First-principles data

According to r²SCAN, LaTaO4 (Pna21) (temperature: 300) has a κph ∥ c (300 K, BTE, r2SCAN) of 2.25 W m-1 K-1.
According to r2SCAN+rVV10, W2TeS3 (#6) (temperature: 300) has a κph ∥ c (300 K, BTE, r2SCAN) of 5.37 W m-1 K-1.
When CdSnP2 (I-42d) is measured, the thermal conductivity is 14 W/(m K) (chalcopyrite, 300 K). According to r²SCAN, cadmium tin phosphide chalcopyrite (temperature: 300) has a κph ∥ c (300 K, BTE, r2SCAN) of 17.53 W m-1 K-1.
According to r²SCAN, Mg3Ge2Te6 (#163) (temperature: 300) has a κph ∥ c (300 K, BTE, r2SCAN) of 0.86 W m-1 K-1.
According to r²SCAN, Cs2TlCdGaSe4 (#19) (temperature: 300) has a κph ∥ c (300 K, BTE, r2SCAN) of 0.18 W m-1 K-1.
According to r2SCAN+rVV10, ZrRuOsSn (F-43m) (temperature: 300) has a κph ∥ c (300 K, BTE, r2SCAN) of 19.42 W m-1 K-1 and a gain in phonon thermal conductivity at room temperature on removing isotope scattering (r2SCAN with a dispersion correction) of 15.6 %.
At the r2SCAN+rVV10 level, pyrite-type magnesium ditelluride (temperature: 300) shows a κph ∥ c (300 K, BTE, r2SCAN) of 4.40 W m-1 K-1.
At the r²SCAN level, NaLuO2 (#166) (temperature: 300) shows a κph ∥ c (300 K, BTE, r2SCAN) of 5.06 W m-1 K-1.
According to r²SCAN, double perovskite Sr2DyTaO6 (temperature: 300) has a κph ∥ c (300 K, BTE, r2SCAN) of 3.19 W m-1 K-1.
At the r²SCAN level, PtIr2TeSe5 (#62) (temperature: 300) shows a κph ∥ c (300 K, BTE, r2SCAN) of 5.04 W m-1 K-1.
According to r²SCAN, zircon-type yttrium arsenate (#141) (temperature: 300) has a κph ∥ c (300 K, BTE, r2SCAN) of 17.99 W m-1 K-1.
According to r2SCAN+rVV10, Rb2MgSnTe4 (I-42m) (temperature: 300) has a κph ∥ c (300 K, BTE, r2SCAN) of 1.81 W m-1 K-1.
At the r2SCAN+rVV10 level, PdSeS (P212121) (temperature: 300) shows a κph ∥ c (300 K, BTE, r2SCAN) of 2.05 W m-1 K-1.
According to r²SCAN, MgGaAlO4 (#74) (temperature: 300, grain: 20) has a κph ∥ c (300 K, BTE, r2SCAN) of 41.72 W m-1 K-1.
According to r2SCAN+rVV10, famatinite InGa3As4 (temperature: 300) has a κph ∥ c (300 K, BTE, r2SCAN) of 20.94 W m-1 K-1 and a gain in phonon thermal conductivity at room temperature on removing isotope scattering (r2SCAN with a dispersion correction) of 0.8 %.
At the r²SCAN level, Mg2SeS (#115) (temperature: 300) shows a κph ∥ c (300 K, BTE, r2SCAN) of 17.77 W m-1 K-1.